[r²SCAN] amorphous InGaZnO4 (cooled at 270 K/ps), O atom (bonded to 2 In and 1 Zn; 3.75 Å from the defect) at interstitial H (charge +1; as a hydroxyl; nearest metals Ga at 2.3 Å, Zn at 2.5 Å, Zn at 2.6 Å, Ga at 2.6 Å and Zn at 2.8 Å) (remark: such values missed their lab check; a learned potential made the glass; includes a lasting rearrangement of the glass): C_Q(¹⁷O) = 5.85 MHz, quadrupolar asymmetry parameter η_Q = 0.38